Computed values

* V₂WFe (Fm-3m, no. 225): MACE-MPA-0 (machine-learned potential) lowest optical phonon frequency at Γ (imaginary shown as negative) 199.5 cm-1
* Fe8Hg (I4/mmm): PET-OMat-S (machine-learned potential) lowest optical phonon frequency at Γ (imaginary shown as negative) 73.93 cm-1
* In₅N₃Sb₂ (R3m, no. 160): MACE-MPA-0 (machine-learned potential) lowest optical phonon frequency at Γ (imaginary shown as negative) 15.58 cm-1
* MgZr₃Ir₂NiZn₂ (Amm2, no. 38): SevenNet-0 (machine-learned potential) (remark: doubtful: it relaxed to a cell whose proportions differ from the given one's by over 8%) lowest optical phonon frequency at Γ (imaginary shown as negative) 67.38 cm-1
* KN3 (R-3m): MACE-MPA-0 (machine-learned potential) lowest optical phonon frequency at Γ (imaginary shown as negative) 138.5 cm-1
* Lu₄SnSiS₂ (I-4m2, no. 119): SevenNet-0 (machine-learned potential) lowest optical phonon frequency at Γ (imaginary shown as negative) 33.30 cm-1
* CrTl (Fd-3m, no. 227): SevenNet-0 (machine-learned potential) lowest optical phonon frequency at Γ (imaginary shown as negative) 60.31 cm-1
* Ba₂Ni₂Pd₂Sb₃ (I-4m2, no. 119): PET-OMat-S (machine-learned potential) lowest optical phonon frequency at Γ (imaginary shown as negative) 48.02 cm-1
* Co₃AgCu₄ (Cm, no. 8): EAM (force field) lowest optical phonon frequency at Γ (imaginary shown as negative) 57.75 cm-1
* NbMoNi₃Al₃ (Pmm2, no. 25): MACE-MPA-0 (machine-learned potential) lowest optical phonon frequency at Γ (imaginary shown as negative) -63.54 cm-1
* NaBa₂O₆Cl (Fm-3m, no. 225): DFT-PBEsol lowest optical phonon frequency at Γ (imaginary shown as negative) 122.5 cm-1, linear birefringence (e-ray index minus o-ray index) 0.000
* Sr₃Al₂Cd₄ (C2/m, no. 12): DFT-PBEsol lowest optical phonon frequency at Γ (imaginary shown as negative) 36.41 cm-1
* Nb₅WCr₄ (P4/mmm, no. 123): PET-OMat-S (machine-learned potential) lowest optical phonon frequency at Γ (imaginary shown as negative) 34.61 cm-1
* Co₂NiSn (P4/mmm, no. 123): SevenNet-l3i5 (machine-learned potential) lowest optical phonon frequency at Γ (imaginary shown as negative) 117.4 cm-1
* C14H10 (P21), at 6 GPa: HSE06+D3(BJ) (remark: doubtful: the cell isn't fully relaxed) lowest optical phonon frequency at Γ (imaginary shown as negative) 46.25 cm-1
* C₆H₄ClNO₂ (P1, no. 1), at 4 gigapascals: r2SCAN+D3(BJ) lowest optical phonon frequency at Γ (imaginary shown as negative) 95.93 cm-1
* C₅H₁₁NO₂ (P2₁/c, no. 14), at 6 gigapascals: MACE-MPA-0+D3(BJ) (machine-learned potential) lowest optical phonon frequency at Γ (imaginary shown as negative) 45.42 cm-1
* Ba₂IrZnO₆ (Fm-3m, no. 225): DFT-PBEsol lowest optical phonon frequency at Γ (imaginary shown as negative) 96.85 cm-1
* BaSeCl (Immm, no. 71): PET-MAD-S 1.6 (machine-learned potential) lowest optical phonon frequency at Γ (imaginary shown as negative) 54.59 cm-1
* ZrMo₂Si₃C₆ (P3m1, no. 156): PET-OMat-S (machine-learned potential) lowest optical phonon frequency at Γ (imaginary shown as negative) 22.45 cm-1
* MgPbSSe (R3m, no. 160), ε_[0001] = -1.2%, uniaxial: DFT-PBEsol lowest optical phonon frequency at Γ (imaginary shown as negative) 75.53 cm-1
* CBrN (I4mm, no. 107): r2SCAN+D3(BJ) lowest optical phonon frequency at Γ (imaginary shown as negative) 126.0 cm-1
* La₂PtGa₁₀ (I4/mmm, no. 139): MACE-MPA-0 (machine-learned potential) lowest optical phonon frequency at Γ (imaginary shown as negative) 31.12 cm-1
* OsSbP (Pmn2₁, no. 31): SevenNet-l3i5 (machine-learned potential) lowest optical phonon frequency at Γ (imaginary shown as negative) 77.30 cm-1